Computed values

formula; space group; case; method; remark; result
MgCdO2; R-3m; O vacancy; DD-RSH-CAM; further charges may be stable; "(+1/+2) defect level above the top of the valence band 2.76 eV; (+1/+2) defect level below the bottom of the conduction band 1.27 eV; (0/+1) defect level above the top of the valence band 3.02 eV; (0/+1) defect level below the bottom of the conduction band 1.01 eV"
barium borophosphate; P3221, trigonal; V_Ba; hybrid DFT (HSE06); further charges may be stable; "(+1/+2) defect level above the top of the valence band 0.29 eV; (+1/+2) defect level below the bottom of the conduction band 7.24 eV; (-1/+1) defect level above the top of the valence band 0.94 eV; (-1/+1) defect level below the bottom of the conduction band 6.59 eV; (-2/-1) defect level above the top of the valence band 1.06 eV; (-2/-1) defect level below the bottom of the conduction band 6.47 eV"
Ca2LaNbO6; Pc, monoclinic; Cr_Nb; hybrid DFT (HSE06); -; "(0/+1) defect level above the top of the valence band 0.80 eV; (0/+1) defect level below the bottom of the conduction band 4.30 eV; (-1/0) defect level above the top of the valence band 1.48 eV; (-1/0) defect level below the bottom of the conduction band 3.62 eV; (-2/-1) defect level above the top of the valence band 2.54 eV; (-2/-1) defect level below the bottom of the conduction band 2.56 eV"
berlinite (AlPO4); P3121; O vacancy, site 6c at 0.12 0.71 0.27; hybrid DFT (HSE06); further charges may be stable; "(0/+2) defect level above the top of the valence band 2.54 eV; (0/+2) defect level below the bottom of the conduction band 5.17 eV"
Zn2SnSe4; I-4, tetragonal; Mn_Sn; hybrid DFT (HSE06); -; "(-1/0) defect level above the top of the valence band 0.56 eV; (-1/0) defect level below the bottom of the conduction band 1.21 eV; (-2/-1) defect level above the top of the valence band 0.98 eV; (-2/-1) defect level below the bottom of the conduction band 0.79 eV"
C3H4BN2Cl3; P-1; H vacancy, site 2i at 0.45 0.73 0.86; DD-RSH-CAM; further charges may be stable; "(0/+1) defect level above the top of the valence band 3.08 eV; (0/+1) defect level below the bottom of the conduction band 4.55 eV; (-1/0) defect level above the top of the valence band 3.63 eV; (-1/0) defect level below the bottom of the conduction band 4.00 eV"
barium hexafluorostannate; R-3, rhombohedral; V_F; DD-RSH-CAM; -; "(0/+1) defect level above the top of the valence band 8.23 eV; (0/+1) defect level below the bottom of the conduction band 3.56 eV; (-1/0) defect level above the top of the valence band 8.57 eV; (-1/0) defect level below the bottom of the conduction band 3.22 eV"
WO(P2O7); C2/m; O vacancy, site 8j at 0.11 0.26 0.11; r²SCAN+rVV10 with HSE06 band edges; further charges may be stable; "(+1/+2) defect level above the top of the valence band 2.25 eV; (+1/+2) defect level below the bottom of the conduction band 1.35 eV"
Li2O; Fm-3m; V on Li's site; hybrid DFT (HSE06); -; "(+2/+3) defect level above the top of the valence band 0.89 eV; (+2/+3) defect level below the bottom of the conduction band 5.77 eV; (+1/+2) defect level above the top of the valence band 3.50 eV; (+1/+2) defect level below the bottom of the conduction band 3.15 eV; (0/+1) defect level above the top of the valence band 4.73 eV; (0/+1) defect level below the bottom of the conduction band 1.92 eV"
SrZr(PO4)2; P-1, triclinic; Nb_Zr; DD-RSH-CAM; -; "(0/+1) defect level above the top of the valence band 4.22 eV; (0/+1) defect level below the bottom of the conduction band 4.20 eV; (-1/0) defect level above the top of the valence band 5.80 eV; (-1/0) defect level below the bottom of the conduction band 2.62 eV"
zinc-blende GeSi; -; Ta_i; r²SCAN with HSE06 band edges; -; "(+1/+2) defect level above the top of the valence band 0.13 eV; (+1/+2) defect level below the bottom of the conduction band 0.97 eV; (0/+1) defect level above the top of the valence band 0.58 eV; (0/+1) defect level below the bottom of the conduction band 0.52 eV; (-1/0) defect level above the top of the valence band 0.94 eV; (-1/0) defect level below the bottom of the conduction band 0.16 eV"
stannite-type Cu2HgSiTe4; -; Si_Cu; r²SCAN+rVV10 with HSE06 band edges; -; "(+1/+3) defect level above the top of the valence band 0.15 eV; (+1/+3) defect level below the bottom of the conduction band 0.69 eV; (-1/+1) defect level above the top of the valence band 0.68 eV; (-1/+1) defect level below the bottom of the conduction band 0.16 eV"